Crystal & Symmetry & Case & Method & Volume [Å3/atom] \\
\hline
ordered Hg$_{0.5}$Zn$_{0.5}$Se & P3m1, trigonal & -1.2% uniaxial strain along [1-100] & PW91 & 27.3 \\